Calculated properties

SnGe$_{13}$Si$_2$ [P3m1], neutral H interstitial, 64-atom cell, from the pure elements by r2SCAN (remark: doubtful: it includes the strain energy of another functional's geometry) → defect formation enthalpy ΔH$_f$ 1.2 eV
Ge$_5$Si$_5$C$_2$ [Pm] by PBEsol → a 6.389 angstrom, cell length b 3.650 angstrom, lattice constant c 9.172 angstrom